At the r2SCAN+rVV10 level, a surface O atom (bonded to Si, and to Ga of the adsorbate; 0.3 Å below the adsorbate-free surface's top heavy atom) beside the adsorbed product of the step O-GaEt2* + O3 → O-GaEt(OOOEt)* (earlier: GaEt3 binds at O-H and loses Et as C2H6) on OH-terminated α-cristobalite SiO2(101) bearing 4.9 single Si–OH groups per square nanometer (coverage 0.61 per nm²) (remark: the product may have lower forms) shows a bond length O-Si of 1.59 Å and a bond length O-Ga (to the adsorbate) of 1.82 Å.